According to MS2, Si substituting for Ge (4-fold site) in LaIrGe3 [I4mm] (16.7% Si) has a near-Fermi-level density of states (DOS, window half-width ≈ 0.4 eV) of 0.306 states/eV per atom.

At the LDA level, the Fe$_{Co}$ defect in NiCoF$_{4}$ [Cmmm] (substitution level 1/4) shows a near-Fermi-level density of states (DOS, window half-width ≈ 0.4 eV) of 0.863 states/eV per atom, a degree of spin polarisation around E$_{F}$ of -48.59 %, a total spin moment per cell of 5.571 μB and a maximum atom-resolved spin moment of 3.753 μB.

At the PBEsol level, the Mg$_{Li}$ defect in lithium aluminide (LiAl) [R$\bar{3}$m] (6.25% Mg doping, +2% biaxial strain in the (111) plane) shows a near-Fermi-level density of states (DOS, window half-width ≈ 0.4 eV) of 0.215 states/eV per atom.

At the PBE level, AlTi$_{4}$N$_{5}$ [R$\bar{3}$m] shows a near-Fermi-level density of states (DOS, window half-width ≈ 0.4 eV) of 0.325 states/eV per atom.

According to PBE, the neutral V$_{Ge}$ defect (site 3 of 5) in Ge$_{5}$Si$_{2}$C [P3m1] (32-atom supercell) has a near-Fermi-level density of states (DOS, window half-width ≈ 0.4 eV) of 0.187 states/eV per atom.

According to WC, InB$_{2}$P$_{2}$As [I$\bar{4}$m2] has a near-Fermi-level density of states (DOS, window half-width ≈ 0.4 eV) of 0.062 states/eV per atom.

According to PBEsol, Zn substituting for Mg in Au2Mg [I4/mmm] (20% Zn) has a near-Fermi-level density of states (DOS, window half-width ≈ 0.4 eV) of 0.289 states/eV per atom.

At the PBE level, the Te$_{S}$ defect in spinel cobalt(II,III) sulfide (Te doping level: 12.5%) shows a near-Fermi-level density of states (DOS, window half-width ≈ 0.4 eV) of 0.590 states/eV per atom.

According to revPBE, the neutral V$_{Li}$ defect (next to 4 Ag and 4 Li) in SnAgLi$_{2}$ [F$\bar{4}$3m] (32-atom supercell) has a near-Fermi-level density of states (DOS, window half-width ≈ 0.4 eV) of 0.301 states/eV per atom.

According to PBE, the neutral V$_{C}$ defect (next to 3 Hf and 3 Zr) in ZrHf$_{3}$C$_{4}$ [R$\bar{3}$m] (32-atom supercell) has a near-Fermi-level density of states (DOS, window half-width ≈ 0.4 eV) of 0.193 states/eV per atom.

According to vdW-DF-C09, the H$_{O}$ defect in Cu$_{2}$OSe [P$\bar{4}$m2] (25% H-doped, at a (001) biaxial strain of -1.6% (ordered structure's axes)) has a near-Fermi-level density of states (DOS, window half-width ≈ 0.4 eV) of 0.418 states/eV per atom.

At the LDA level, the neutral V$_{W}$ defect (8-fold site) in Mo$_{2}$W$_{2}$Nb [I4mm] (25-atom supercell) shows a near-Fermi-level density of states (DOS, window half-width ≈ 0.4 eV) of 0.662 states/eV per atom.

According to PBE, Fe$_{3}$Co$_{3}$LiGe$_{4}$ [R3m] has a near-Fermi-level density of states (DOS, window half-width ≈ 0.4 eV) of 0.846 states/eV per atom, a degree of spin polarisation around E$_{F}$ of -36.64 % and a maximum atom-resolved spin moment of 1.896 μB.

According to PBEsol, the neutral V$_{Hf}$ defect in NbTi$_{2}$HfN$_{4}$ [P3m1] (32-atom supercell) has a near-Fermi-level density of states (DOS, window half-width ≈ 0.4 eV) of 0.305 states/eV per atom.

According to rev-vdW-DF2, the neutral V$_{Ta}$ defect in WC-type tantalum(III) nitride (36-atom supercell) has a near-Fermi-level density of states (DOS, window half-width ≈ 0.4 eV) of 0.192 states/eV per atom.

According to GFN1-xTB (tight binding), the neutral Si$_{C}$ defect (site 1 of 3) in Si$_{5}$C$_{3}$Ge$_{2}$ [P3m1] (30-atom supercell) (remark: doubtful: it relaxed to a cell whose proportions differ from the given one's by over 8%) has a near-Fermi-level density of states (DOS, window half-width ≈ 0.4 eV) of 0.105 states/eV per atom.